CoB (cobalt monoboride) (space group Pnma, No. 62) was studied in PBEsol, where its E_f equals -0.5 eV atom⁻¹. Sr2IrSi5 (space group Amm2, No. 38) was studied in PBE, where its E_f equals -0.5 eV atom⁻¹. La3Sb2Te4 (space group P21/m, No. 11) (no spin) was studied in r2SCAN, where its E_f equals -1.5 eV atom⁻¹. NaMn(CN)3 (space group R-3, No. 148) was studied in r2SCAN, where its E_f equals -0.1 eV atom⁻¹. HfNbC2 (space group R-3m) was studied in r2SCAN, where its E_f equals -0.9 eV atom⁻¹. Within PBE, monoclinic BVO is found to have an E_f of -1.8 eV atom⁻¹. Within r2SCAN+U, NaCoFeO4 (space group Pc, No. 7) is found to have an E_f of -1.4 eV atom⁻¹. Within PBE, Cs3Mg2Cl7 (space group I4/mmm, No. 139) is found to have an E_f of -2.0 eV atom⁻¹. Within r2SCAN+U, Rb3FeO4 (space group I-42m, No. 121) is found to have an E_f of -1.4 eV atom⁻¹. Within r2SCAN+rVV10, Cs4RaSbBr3 (space group R3m) is found to have an E_f of -1.6 eV atom⁻¹. Within r2SCAN, Ti3Ru4Rh2Sb3 (space group P-3m1) is found to have an E_f of -0.5 eV atom⁻¹. Within r2SCAN+U, CaCo4O5 (space group I-4, No. 82) is found to have an E_f of -1.6 eV atom⁻¹. Within r2SCAN+rVV10, NaBaAs (space group P63mc, No. 186) is found to have an E_f of -1.0 eV atom⁻¹. Cu3MgO4 (space group P-1) was studied in r2SCAN, where its E_f equals -1.2 eV atom⁻¹. PdIBr (space group P21/c, No. 14) was studied in r2SCAN+rVV10, where its E_f equals -0.3 eV atom⁻¹. Within HSE06, YCdSbTe (space group P3m1) is found to have an E_f of -1.0 eV atom⁻¹. Within HSE06, cubic antiperovskite Ba3SnO is found to have an E_f of -1.5 eV atom⁻¹. Within PBE0, Na(ClO4)Ne4 (space group F-43m) is found to have an E_f of -0.3 eV atom⁻¹. Within r2SCAN, CuFeSe2 (space group P-42m) is found to have an E_f of -0.4 eV atom⁻¹. Within r2SCAN, YNi3Be2 (space group P6/mmm, No. 191) is found to have an E_f of -0.5 eV atom⁻¹. Within r2SCAN, TiPt (space group Cmcm, No. 63) is found to have an E_f of -1.0 eV atom⁻¹. Within r2SCAN+U+rVV10, V2O3F (space group Imma, No. 74) is found to have an E_f of -2.7 eV atom⁻¹. silver subfluoride (Ag2F) (space group P-3m1) was studied in HSE06, where its E_f equals -0.7 eV atom⁻¹. As measured, it has a formation enthalpy of -212 kJ/mol, or -0.732 eV/atom. Cu3AsS3 (space group R3c) was studied in r2SCAN, where its E_f equals -0.2 eV atom⁻¹. In the lab, Cu3AsS3 (phase not stated) shows a formation enthalpy of -163.9 kJ/mol (298 K, EMF). Cs2VI6 (space group I4/mmm) was studied in r2SCAN+rVV10, where its E_f equals -1.1 eV atom⁻¹. ScTiCl6 (space group P-1) (no spin) was studied in r2SCAN+rVV10, where its E_f equals -2.2 eV atom⁻¹. Rb9Cr2P4H5 (space group C2/m) was studied in r2SCAN+rVV10, where its E_f equals -0.3 eV atom⁻¹. Within r2SCAN, Ca2MnRuGe2 (space group P4/nmm) is found to have an E_f of -0.6 eV atom⁻¹. Tl2CdF4 (space group Pbam, No. 55) was studied in r2SCAN, where its E_f equals -2.1 eV atom⁻¹. Mg2SiS4 (space group I-42m) was studied in r2SCAN, where its E_f equals -1.3 eV atom⁻¹. Si3F10 (space group Cm) was studied in r2SCAN+D4, where its E_f equals -3.2 eV atom⁻¹. Within r2SCAN+rVV10, CsMnWCl7 (space group P42/mmc, No. 131) is found to have an E_f of -1.5 eV atom⁻¹.